First-principles data

Task: estimate the HSE06+rVV10 on r2SCAN+rVV10 geometries result for an isolated Rh adatom on free-standing 1H-phase monolayer MoS₂ with one S vacancy in the top surface, strained biaxially by +6% (tensile) (adsorption from the upper side, 80 sheet atoms per supercell).
Answer: highest filled level relative to the vacuum (on the atom's side) -6.03 eV and lowest empty level relative to the vacuum (on the atom's side) -5.23 eV

Q: What does r2SCAN ΔSCF on r2SCAN+rVV10 geometries give for a C atom (bonded to 3 H and C) of intact adsorbed EtCOOH on Ru(0001)-p(2×2)-O (θ = 1/4, hcp sites) (adsorbed at an areal density of 0.99/nm²) (remark: its lab check passed, but had no case like this; the hole is probably overscreened in this small cell)?
A: The core-level C 1s binding energy (from the Fermi level, calibrated to one measured line) is 285.06 eV.

Task: estimate the HSE06 hybrid DFT result for Cu on Si's site in diamond cubic Si (Fd-3m) (net spin 1 μB at charge 0 and 0 μB at charge -1) (remark: the spin is unsure).
Answer: transition level above valence band (0/-1) 0.46 eV and transition level below conduction band (0/-1) 0.68 eV
When Si (Fd-3m) is measured, the defect level above the valence band is 0.4 eV (for Cu, acceptor).

Task: estimate the r2SCAN meta-GGA result for interstitial H near the pseudomorphic Al₀.₂₅Ga₀.₇₅N/GaN(0001) interface (2.7 Å into the GaN from interface 1, the Ga face, (0001), of GaN against Al0.25Ga0.75N, bonded to 1 Ga + 1 N at charge +1, bonded to 3 Ga at charge -1, Fermi level at the VBM of GaN, against H2 molecules) (remark: one site in one model; not checked against measurements).
Answer: formation energy (charge +1) -0.07 eV, formation energy (charge 0) 2.93 eV and formation energy (charge -1) 4.42 eV

Q: What does r2SCAN meta-GGA give for the 11 O atoms (those within 4 Å of the defect) at an O vacancy holding one H (charge -1; as H on metal; the missing O was bonded to 1 Ga and 2 Zn; nearest metals Zn at 1.8 Å, Zn at 2.5 Å, Ga at 2.7 Å, Zn at 3.4 Å and Ga at 3.8 Å) in InGaZnO₄ (amorphous, low density, 5.53 g/cm³) (remark: not checked against measurements; a learned potential made the glass; metals trap two of the electrons, and in HSE06 such forms are almost never as stable as charge +1; without the cell's charged background, about 0.2 eV higher per unit of positive charge)?
A: The mean initial-state O 1s binding-energy shift (relative to the same atoms without the defect) is -0.06 eV.

Q: What does optB88-vdW//r2SCAN+rVV10 give for the reaction [C5H7O2]* + MoOCl4 → Cl* + [C5H7O2]MoOCl3* at a full inhibitor layer of acetylacetone (enol) (bound by Hacac → C5H7O2* + ½ H2; 3.4 per nm²) on bare TiN(100) (1.78 nm² cell) (remark: not checked against measurements; the top may be a constrained point on the way into the layer)?
A: The transition-state energy (relative to the separated reactants) is -0.04 eV.

Task: estimate the r2SCAN+rVV10 result for a free-standing (100)-oriented anatase TiO₂ film (I41/amd, 8 cation layers thick) (2×1 supercell, 2 NH₃ adsorbed on each surface per 72 Å² cell) (remark: not checked against measurements).
Answer: surface stress along the cell's 7.55 Å edge (positive if tensile) 2.41 N/m, surface stress perpendicular to the cell's 7.55 Å edge (positive if tensile) 1.46 N/m and magnitude of the shear surface stress along the cell's 7.55 Å edge 0.06 N/m

Task: estimate the rev-vdW-DF2 result for IrF* → Ir* + F* on B-precovered Ir(211) (16.4 B/nm²) (slab area 1.09 × 10⁻¹⁴ cm² per cell) (remark: this method missed its lab check on clean surfaces' barriers; the saddle has no imaginary mode on a rigid slab; the surface itself rearranges).
Answer: activation barrier from the adsorbed reactant 0.58 eV and energy of the transition state less that on the clean surface, both relative to the gas -0.82 eV